cubic LiCd3 (space group Pm-3m)
functional: PBE
remark: doubtful
density of states within about 0.4 eV of the Fermi energy: 0.349 states/eV per atom

trigonal TaWMo2N4 (space group P3m1), B at the N position (BN) (next to 3 Mo and 3 W), x_B = 25%
functional: MS2
density of states within about 0.4 eV of the Fermi energy: 0.282 states/eV per atom

monoclinic NbWTi2O8 (space group Pm), neutral O monovacancy (VO) (site 4 of 8), simulation box of 24 atoms
functional: r²SCAN
density of states within about 0.4 eV of the Fermi energy: 0.322 states/eV per atom

orthorhombic HfTiN (space group Cmmm), O at the N position (ON) (next to 4 Hf and 2 Ti), substitution level 1/8
functional: PBE
density of states within about 0.4 eV of the Fermi energy: 0.485 states/eV per atom

orthorhombic Ti2WSi6 (space group C222), neutral antisite Ti on the W sublattice (TiW), simulation box of 36 atoms
functional: r²SCAN+rVV10
density of states within about 0.4 eV of the Fermi energy: 0.279 states/eV per atom

Ca2Pd3Ge (space group R-3m)
functional: LAK
density of states within about 0.4 eV of the Fermi energy: 0.309 states/eV per atom

Mg5Cd (space group C2/m), neutral Cd vacancy, 36-atom cell
functional: PBE
density of states within about 0.4 eV of the Fermi energy: 0.405 states/eV per atom

Zr2AlC MAX phase, neutral antisite Zr on the Al sublattice (ZrAl), simulation box of 32 atoms
functional: rev-vdW-DF2
density of states within about 0.4 eV of the Fermi energy: 0.495 states/eV per atom